Simulation summary

| Formula | Space group | Case | observed | Functional | Result |
|---|---|---|---|---|---|
| orthorhombic TiNiSi2 | Pmn21 | (100) surface, slab thickness = 3.8 Å | - | DFT (LDA) | electron work function 4.69 eV |
| orthorhombic Hf2GeN4 | Imma | - | - | BLYP | computed VBM–CBM gap 1.02 eV |
| orthorhombic AgCuAs2S2 | Pmn21 | (100) surface, slab thickness = 5.8 Å | - | DFT (PBE) | average nearest-neighbour interatomic distance 2.271 Å; film thickness (nucleus to nucleus) 4.344 Å; shortest interatomic contact 2.187 Å |
| hexagonal ZrN | P63/mmc | (10-10) surface, slab thickness = 8.2 Å | - | optB86b-vdW | average DOS within approximately ±0.2 eV of the Fermi level 0.383 states/eV per atom |
| orthorhombic KLiTa2O6 | Pmm2 | - | - | SevenNet-l3i5 (machine-learned potential) | cell volume per atom 13.0 Å3/atom |
| rhombohedral AlBN2 | R3m | v_N⁰ (next to 1 Al and 3 B), periodic cell with 28 atoms | - | DFT (r2SCAN) | average outward displacement of the defect's nearest neighbors 0.113 Å; largest atomic shift in the host crystal 0.381 Å |
| rhombohedral Zr3Si3N8 | R3 | - | - | DFT (PBEsol) | formation enthalpy -1.25 eV per atom |
| orthorhombic Hf2TaGe4Si2 | C222 | - | - | DFT (PBEsol) | cell volume per atom 16.3 Å3/atom |
| WZ GaAs | - | (10-10) surface, slab thickness = 14.1 Å | GaAs (F-43m): ionisation energy 5.4 eV (clean surface prepared in UHV, approximate) | DFT (PBE) | VBM depth below vacuum 4.89 eV |
| orthorhombic ZrTiSi4 | F222 | (110) surface, slab thickness = 8.6 Å | - | DFT (PBE) | specific surface energy 1.98 J m⁻² |
| In3NP2 | P3m1 | (11-20) surface, 7.9 Å film | - | DFT (PBEsol) | conduction band minimum below the vacuum level 4.51 eV |
| triclinic SiO2 | P1 | - | SiO2 (phase not stated): band gap 9.0 eV (indirect) | DFT (LDA) | computed widest band gap in the vicinity of the Fermi level 6.537 eV; computed ε(lowest unoccupied) − ε(highest occupied) 6.537 eV |